vacancy of Pt beside a vacancy of Se in free-standing monolayer 1T-PtSe2; HSE06 (remark: the spin is unsure; may be a broken-symmetry spin state; such sites, shapes and spins missed their lab check); net spin moment (charge +2) 0.0 μB
C on B's site beside P on N's site in free-standing monolayer h-BN; HSE06 (remark: such sites, shapes and spins missed their lab check); net spin moment (charge +1) 0.0 μB; distance from the C atom to its nearest neighbour, N (charge +1) 1.35 Å; Bader charge of the C atom (charge +1) 0.52 e; distance from the P atom to its nearest neighbour, C (charge +1) 1.78 Å; Bader charge of the P atom (charge +1) 0.00 e; net spin moment (charge 0) 1 μB
an O vacancy with added N near the interface of amorphous SiO2 on amorphous InGaZnO4, 6.4 Å into the amorphous InGaZnO4 from interface 1; HSE06 (remark: one site in one model); net spin moment (charge state 0) 1 μB; length of the N atom's shortest bond, to Ga (charge state 0) 1.899 Å; intrinsic atomic orbital (IAO) charge of the N atom (charge state 0) -0.83 e; largest Hirshfeld spin of one atom, on N (charge state 0) 0.79 μB
N-decorated O vacancy near the interface of amorphous Al2O3 on amorphous InGaZn4O7, at a depth of 2.2 Å in amorphous InGaZn4O7 from interface 1; HSE06 (remark: one site in one model); net spin moment (charge state +3) 2 μB; length of the N atom's shortest bond, to O (charge state +3) 1.222 Å; intrinsic atomic orbital (IAO) charge of the N atom (charge state +3) -0.42 e; largest Hirshfeld spin of one atom, on N (charge state +3) 0.92 μB